Simulation summary

Compound & Space group & Case & Functional & Result \\
\hline
MnNi6Sn & P-6m2 & 119Sn Mössbauer parameters & r2SCAN meta-GGA & δ_IS (Sn, rel. to CaSnO3 or SnO2) 1.29 mm/s; quadrupolar splitting for Sn -0.05 mm/s; electric field gradient V_zz at Sn 0.59 ×10²¹ V/m²; EFG asymmetry (Sn) 0.00 \\
Ca8Ir2Sn & C2 & 119Sn Mössbauer parameters & r2SCAN meta-GGA & δ_IS (Sn, rel. to CaSnO3 or SnO2) 2.05 mm/s; quadrupolar splitting for Sn -0.81 mm/s; electric field gradient V_zz at Sn 9.01 ×10²¹ V/m²; EFG asymmetry (Sn) 0.73 \\
BaAgSn & P6_3/mmc & 119Sn Mössbauer parameters & r2SCAN meta-GGA & δ_IS (Sn, rel. to CaSnO3 or SnO2) 1.98 mm/s; quadrupolar splitting for Sn 0.81 mm/s; electric field gradient V_zz at Sn -9.73 ×10²¹ V/m²; EFG asymmetry (Sn) 0.00 \\
RhSnF6 & P-1 & 119Sn Mössbauer spectrum & r2SCAN meta-GGA & δ_IS (Sn, rel. to CaSnO3 or SnO2) -0.19 mm/s; quadrupolar splitting for Sn 0.87 mm/s; electric field gradient V_zz at Sn -10.4 ×10²¹ V/m²; EFG asymmetry (Sn) 0.08 \\
PbSnVCl6 & P-31c & 119Sn Mössbauer parameters & r2SCAN+rVV10 & δ_IS (Sn, rel. to CaSnO3 or SnO2) 4.36 mm/s; quadrupolar splitting for Sn -0.09 mm/s; electric field gradient V_zz at Sn 1.03 ×10²¹ V/m²; EFG asymmetry (Sn) 0.00 \\
AuAlSn & P4/nmm & 119Sn Mössbauer spectrum & r2SCAN meta-GGA & δ_IS (Sn, rel. to CaSnO3 or SnO2) 2.39 mm/s; quadrupolar splitting for Sn 0.35 mm/s; electric field gradient V_zz at Sn -4.25 ×10²¹ V/m²; EFG asymmetry (Sn) 0.00 \\
BaSnGe3O9 & P-6c2 & 119Sn Mössbauer spectrum & r2SCAN meta-GGA & δ_IS (Sn, rel. to CaSnO3 or SnO2) -0.09 mm/s; quadrupolar splitting for Sn 0.06 mm/s; electric field gradient V_zz at Sn -0.76 ×10²¹ V/m²; EFG asymmetry (Sn) 0.00 \\
CaZnSnO4 & Imma & 119Sn Mössbauer parameters & r2SCAN meta-GGA & δ_IS (Sn, rel. to CaSnO3 or SnO2) 0.23 mm/s; quadrupolar splitting for Sn 0.92 mm/s; electric field gradient V_zz at Sn -9.92 ×10²¹ V/m²; EFG asymmetry (Sn) 0.85 \\
YRhSn & P-62m & 119Sn Mössbauer parameters & r2SCAN meta-GGA & δ_IS (Sn, rel. to CaSnO3 or SnO2) 1.70 mm/s; quadrupolar splitting for Sn 0.70 mm/s; electric field gradient V_zz at Sn -8.11 ×10²¹ V/m²; EFG asymmetry (Sn) 0.51 \\
Ca2Ir2Sn & Immm & 119Sn Mössbauer parameters & r2SCAN meta-GGA & δ_IS (Sn, rel. to CaSnO3 or SnO2) 1.68 mm/s; quadrupolar splitting for Sn -1.93 mm/s; electric field gradient V_zz at Sn 21.4 ×10²¹ V/m²; EFG asymmetry (Sn) 0.73 \\
HgSnSe & Cmme & 119Sn Mössbauer parameters & r2SCAN+rVV10 & δ_IS (Sn, rel. to CaSnO3 or SnO2) 3.44 mm/s; quadrupolar splitting for Sn 0.88 mm/s; electric field gradient V_zz at Sn -10.5 ×10²¹ V/m²; EFG asymmetry (Sn) 0.24 \\
CeIrSn & P-62m & 119Sn Mössbauer parameters & r2SCAN meta-GGA & δ_IS (Sn, rel. to CaSnO3 or SnO2) 1.70 mm/s \\
RbScSnTe3 & P2_1/m & 119Sn Mössbauer parameters & r2SCAN+rVV10 & δ_IS (Sn, rel. to CaSnO3 or SnO2) 2.79 mm/s; quadrupolar splitting for Sn 0.71 mm/s; electric field gradient V_zz at Sn -8.34 ×10²¹ V/m²; EFG asymmetry (Sn) 0.41 \\
Ba3CeSn2O9 & P-3m1 & 119Sn Mössbauer parameters & r2SCAN meta-GGA & δ_IS (Sn, rel. to CaSnO3 or SnO2) 0.13 mm/s; quadrupolar splitting for Sn -0.08 mm/s; electric field gradient V_zz at Sn 0.94 ×10²¹ V/m²; EFG asymmetry (Sn) 0.00 \\
La2YSnO & P4/mmm & 119Sn Mössbauer parameters & r2SCAN meta-GGA & δ_IS (Sn, rel. to CaSnO3 or SnO2) 1.75 mm/s; quadrupolar splitting for Sn 0.68 mm/s; electric field gradient V_zz at Sn -8.18 ×10²¹ V/m²; EFG asymmetry (Sn) 0.00 \\
LaYPd4Sn2 & R-3m & 119Sn Mössbauer parameters & r2SCAN meta-GGA & δ_IS (Sn, rel. to CaSnO3 or SnO2) 1.62 mm/s; quadrupolar splitting for Sn -1.04 mm/s; electric field gradient V_zz at Sn 12.6 ×10²¹ V/m²; EFG asymmetry (Sn) 0.00 \\